First-principles data

| crystal | case | theory | remark | result |
|---|---|---|---|---|
| cadmium-doped wurtzite ZnS (25% of cation sites) | zero stress, single Zn36Cd12S48 SQS, homogeneous polarization switching via the nonpolar h-BN-like phase | r2SCAN | not checked against measurements | ΔE_sw (switching barrier) 305.3 meV per formula unit; E_reversed − E_initial (dopants fixed in place) 0.3 meV per formula unit; spontaneous polarization P_s (half the switched charge along c) 60.4 μC cm⁻² |
| Hf0.5Zr0.5O2 (Pca2₁) | (101) film, equibiaxial strain +3%, one SQS realization (Hf16Zr16O64), lowest unconstrained path found for polarization switching in 32 f.u. | LDA | not checked against measurements; the path passes a structure below both polar states; its saddle is one of uniform reversal | ΔE_sw (switching barrier) 10.6 meV per formula unit |
| ferroelectric orthorhombic (Pca2_1) ZrO2 with 1.56% uncompensated oxygen vacancies (per O site) | (001) film at +2% biaxial strain, Zr32O63 cell, lowest unconstrained path found for polarization reversal in 32 formula units | r2SCAN | not checked against measurements; the path passes a structure below both polar states; a path that begins at a vacancy wasn't tried | ΔE_sw (switching barrier) 13.4 meV per formula unit |
| Li-Si co-doped wurtzite GaN with 2.08% Li and 4.17% Si on the cation sites | stress-free, one Ga45Si2LiN48 SQS, most favourable unconstrained ferroelectric reversal path identified in a cell of 48 f.u. | r2SCAN+rVV10 | not checked against measurements | ΔE_sw (switching barrier) 114.4 meV per formula unit |
| polar orthorhombic Hf0.5Zr0.5O2 (No. 29) with 3.12% of the anions replaced by N and 1.56% of the O sites vacant to balance charge | (111)-oriented film at 0% epitaxial strain, biaxial, one Hf16Zr16O61N2 special quasirandom structure, uniform switching through the t-phase | LDA | not checked against measurements | ΔE_sw (switching barrier) 43.7 meV per formula unit; E_reversed − E_initial (dopants fixed in place) 12.3 meV per formula unit; spontaneous polarization P_s (half the switched charge along c) 51.9 μC cm⁻² |
| Ti-doped polar orthorhombic Hf0.5Zr0.5O2 (Pca2₁) with Ti on 12.5% of cation sites | (001) film, equibiaxial strain +2%, one SQS realization (Hf14Zr14Ti4O64), lowest unconstrained path found for polarization switching in 32 f.u. | PBEsol | not checked against measurements; the path passes a structure below both polar states; its saddle is one of uniform reversal | ΔE_sw (switching barrier) 0.4 meV per formula unit |
| vacancy-compensated La-doped Pca2₁ HfO2, La on 6.25% of cation sites and vacancies on 1.56% of O sites | (111)-oriented film at -1% epitaxial strain, biaxial, one Hf30La2O63 special quasirandom structure, uniform switching through the t-phase | LDA | not checked against measurements; the tetragonal structure is distorted | ΔE_sw (switching barrier) 77.1 meV per formula unit; E_reversed − E_initial (dopants fixed in place) 48.0 meV per formula unit; spontaneous polarization P_s (half the switched charge along c) 51.2 μC cm⁻² |
| polar o-ZrO2 co-doped on the cation sublattice with Si (3.12%) and Sn (3.12%) | stress-free, one Zr30SiSnO64 SQS, most favourable unconstrained ferroelectric reversal path identified in a cell of 32 f.u. | r2SCAN+rVV10 | not checked against measurements; the path passes a structure below both polar states | ΔE_sw (switching barrier) 2.5 meV per formula unit |
| wurtzite AlN with Mg on 8.33% of the cation sites and V on 4.17% of the cation sites | stress-free, one quasi-random Al42Mg4V2N48 cell, lowest unconstrained path found for polarization reversal in 48 formula units | r2SCAN | not checked against measurements | ΔE_sw (switching barrier) 80.9 meV per formula unit |
| hexagonal wurtzite ZnO having Na on 4.17% of its cation sites and compensating vacancies on 2.08% of its O sites | zero stress, single Zn46Na2O47 SQS, homogeneous polarization switching via the nonpolar h-BN-like phase | PBEsol | not checked against measurements | ΔE_sw (switching barrier) 98.3 meV per formula unit; E_reversed − E_initial (dopants fixed in place) 0.8 meV per formula unit; spontaneous polarization P_s (half the switched charge along c) 81.4 μC cm⁻² |
| vacancy-compensated Mg-doped Pca2₁ Hf0.5Zr0.5O2, Mg on 6.25% of cation sites and vacancies on 3.12% of O sites | (111) film with ε_xx = ε_yy = 0% in the film plane, one Hf15Zr15Mg2O62 SQS supercell, homogeneous reversal via space group Pbcm, O atoms traversing the cation planes | PBEsol | not checked against measurements | ΔE_sw (switching barrier) 159.6 meV per formula unit; E_reversed − E_initial (dopants fixed in place) 17.5 meV per formula unit; spontaneous polarization P_s (half the switched charge along c) 68.9 μC cm⁻² |
| polar o-HfO2 co-doped on the cation sublattice with Ba (3.12%) and W (3.12%) | zero stress, single Hf30BaWO64 SQS cell, homogeneous polarization switching with polar and spacer layers interchanged | r2SCAN | not checked against measurements | ΔE_sw (switching barrier) 40.4 meV per formula unit; E_reversed − E_initial (dopants fixed in place) 1.9 meV per formula unit; spontaneous polarization P_s (half the switched charge along c) 50.1 μC cm⁻² |
| vacancy-compensated Er-doped Pca2₁ Hf0.5Zr0.5O2, Er on 6.25% of cation sites and vacancies on 1.56% of O sites | (001) film, -2% biaxial strain, Hf15Zr15Er2O63 SQS cell, homogeneous polarization switching with polar and spacer layers interchanged | HSE06 on r2SCAN+rVV10 geometries | not checked against measurements | ΔE_sw (switching barrier) 48.6 meV per formula unit |
| vacancy-compensated Be-doped Pca2₁ HfO2, Be on 3.12% of cation sites and vacancies on 1.56% of O sites | (111) film, equibiaxial strain +2%, one SQS realization (Hf31BeO63), lowest unconstrained path found for polarization switching in 32 f.u. | LDA | not checked against measurements | ΔE_sw (switching barrier) 34.4 meV per formula unit |
| wurtzite AlN with Ca on 16.7% of the cation sites and Ti on 16.7% of the cation sites | (0001) film at +3% biaxial strain, one quasi-random Al32Ca8Ti8N48 cell, uniform polarization reversal through the layered hexagonal structure | LDA | not checked against measurements | ΔE_sw (switching barrier) 114.0 meV per formula unit; E_reversed − E_initial (dopants fixed in place) -7.9 meV per formula unit; spontaneous polarization P_s (half the switched charge along c) 100.4 μC cm⁻² |
| vacancy-compensated Lu-doped Pca2₁ ZrO2, Lu on 6.25% of cation sites and vacancies on 1.56% of O sites | (001) film, equibiaxial strain 0%, one SQS realization (Zr30Lu2O63), lowest unconstrained path found for polarization switching in 32 f.u. | r2SCAN | not checked against measurements | ΔE_sw (switching barrier) 28.6 meV per formula unit |
| polar orthorhombic (Pca21) ZrO2 with Al on 12.5% of the cation sites and compensating vacancies on 3.12% of the O sites, with the dopants filling adjacent cation planes in turn, normal to the polar phase's b axis | stress-free, Zr28Al4O62 cell, uniform polarization reversal with oxygen crossing the cation planes, through Pbcm | r2SCAN+rVV10 | not checked against measurements; the polar phase is strongly distorted; includes an atom's hop to another site | ΔE_sw (switching barrier) 158.7 meV per formula unit; E_reversed − E_initial (dopants fixed in place) 16.3 meV per formula unit; spontaneous polarization P_s (half the switched charge along c) 79.4 μC cm⁻² |
| vacancy-compensated Sr-doped Pca2₁ Hf0.5Zr0.5O2, Sr on 6.25% of cation sites and vacancies on 3.12% of O sites | (111) film, equibiaxial strain 0%, one SQS realization (Hf15Zr15Sr2O62), lowest unconstrained path found for polarization switching in 32 f.u. | r2SCAN+rVV10 | not checked against measurements | ΔE_sw (switching barrier) 24.1 meV per formula unit |
| polar orthorhombic (Pca21) HfO2 with Sc on 12.5% of the cation sites and compensating vacancies on 3.12% of the O sites | (001) film at +2% biaxial strain, one quasi-random Hf28Sc4O62 cell, lowest unconstrained path found for polarization reversal in 32 formula units | HSE06 on r2SCAN+rVV10 geometries | not checked against measurements; the path passes a structure below both polar states | ΔE_sw (switching barrier) 25.1 meV per formula unit |
| polar Pca2₁ phase of ZrO2 with 6.25 cat.% Y and H on 3.12% of anion sites | stress-free, one Zr30Y2O62H2 SQS, most favourable unconstrained ferroelectric reversal path identified in a cell of 32 f.u. | HSE06 on r2SCAN+rVV10 geometries | not checked against measurements; its saddle is one of uniform reversal | ΔE_sw (switching barrier) 36.8 meV per formula unit |
| Mg-Zr co-doped wurtzite Al0.75Sc0.25N with 2.08% Mg and 2.08% Zr on the cation sites | zero stress, single Al34Sc12ZrMgN48 SQS, homogeneous polarization switching via the nonpolar h-BN-like phase | LDA | not checked against measurements | ΔE_sw (switching barrier) 70.4 meV per formula unit; E_reversed − E_initial (dopants fixed in place) 6.6 meV per formula unit; spontaneous polarization P_s (half the switched charge along c) 114.1 μC cm⁻² |
| wurtzite AlN with Si on 8.33% of the cation sites and C on 8.33% of the anion sites | stress-free, one quasi-random Al44Si4C4N44 cell, uniform polarization reversal through the layered hexagonal structure | HSE06 on r2SCAN+rVV10 geometries | not checked against measurements | ΔE_sw (switching barrier) 271.0 meV per formula unit |
| polar o-HfO2 co-doped on the cation sublattice with Y (12.5%) and Mo (6.25%) | unstressed, one Hf26Y4Mo2O64 SQS, uniform polarization inversion, SA-type oxygen displacement across the cation planes, Pbcm structure on the path | r2SCAN | not checked against measurements | ΔE_sw (switching barrier) 193.8 meV per formula unit; E_reversed − E_initial (dopants fixed in place) 3.0 meV per formula unit; spontaneous polarization P_s (half the switched charge along c) 73.6 μC cm⁻² |
| wurtzite Al0.67Sc0.33N with Si on 2.08% of the cation sites and C on 2.08% of the anion sites | stress-free, one quasi-random Al31Sc16SiCN47 cell, lowest unconstrained path found for polarization reversal in 48 formula units | r2SCAN | not checked against measurements | ΔE_sw (switching barrier) 56.1 meV per formula unit |
| calcium-doped wurtzite ZnS (33.3% of cation sites) | zero stress, single Zn32Ca16S48 SQS, homogeneous polarization switching via the nonpolar h-BN-like phase | HSE06 on r2SCAN+rVV10 geometries | not checked against measurements | ΔE_sw (switching barrier) 143.4 meV per formula unit |
| polar orthorhombic (Pca21) HfO2 with La on 9.38% of the cation sites and V on 9.38% of the cation sites | stress-free, one quasi-random Hf26La3V3O64 cell, uniform polarization reversal with oxygen crossing the cation planes, through Pbcm | r2SCAN+rVV10 | not checked against measurements; the polar phase is strongly distorted | ΔE_sw (switching barrier) 124.5 meV per formula unit; E_reversed − E_initial (dopants fixed in place) 19.9 meV per formula unit; spontaneous polarization P_s (half the switched charge along c) 83.0 μC cm⁻² |
| polar o-Hf0.5Zr0.5O2 co-doped on the cation sublattice with La (6.25%) and Ta (6.25%) | (001) film, equibiaxial strain -2%, one SQS realization (Hf14Zr14La2Ta2O64), lowest unconstrained path found for polarization switching in 32 f.u. | r2SCAN | not checked against measurements | ΔE_sw (switching barrier) 31.1 meV per formula unit |
| polar orthorhombic ZrO2 (No. 29) with 3.12% of the anions replaced by N and 1.56% of the O sites vacant to balance charge | (001) film at -2% biaxial strain, Zr32O61N2 cell, lowest unconstrained path found for polarization reversal in 32 formula units | r2SCAN | not checked against measurements | ΔE_sw (switching barrier) 30.7 meV per formula unit |
| Sn-doped polar orthorhombic Hf0.5Zr0.5O2 (Pca2₁) with Sn on 6.25% of cation sites | (111) film with ε_xx = ε_yy = 0% in the film plane, one Hf15Zr15Sn2O64 SQS supercell, homogeneous reversal via space group Pbcm, O atoms traversing the cation planes | PBEsol | not checked against measurements | ΔE_sw (switching barrier) 154.6 meV per formula unit; E_reversed − E_initial (dopants fixed in place) 0.5 meV per formula unit; spontaneous polarization P_s (half the switched charge along c) 68.6 μC cm⁻² |
| polar o-Hf0.5Zr0.5O2 co-doped on the cation sublattice with Ca (3.12%) and Ta (6.25%) | unstressed, one Zr15Hf14Ta2CaO64 SQS, uniform polarization inversion, SA-type oxygen displacement across the cation planes, Pbcm structure on the path | HSE06 on r2SCAN+rVV10 geometries | not checked against measurements | ΔE_sw (switching barrier) 175.5 meV per formula unit |
| polar orthorhombic HfO2 whose cation sites are 3.12% Al and 3.12% Y, with 1.56% of the O sites vacant to compensate | 0 GPa, one Hf30AlYO63 quasirandom supercell, spatially uniform +P to −P switching, tetragonal pathway | LDA | not checked against measurements; the tetragonal structure is distorted | ΔE_sw (switching barrier) 58.6 meV per formula unit; E_reversed − E_initial (dopants fixed in place) 6.7 meV per formula unit; spontaneous polarization P_s (half the switched charge along c) 50.9 μC cm⁻² |
| wurtzite GaN with Mg on 8.33% of the cation sites and Si on 8.33% of the cation sites | (0001) film at -2% biaxial strain, one quasi-random Ga40Mg4Si4N48 cell, uniform polarization reversal through the layered hexagonal structure | r2SCAN | not checked against measurements | ΔE_sw (switching barrier) 638.8 meV per formula unit; E_reversed − E_initial (dopants fixed in place) 2.2 meV per formula unit; spontaneous polarization P_s (half the switched charge along c) 142.6 μC cm⁻² |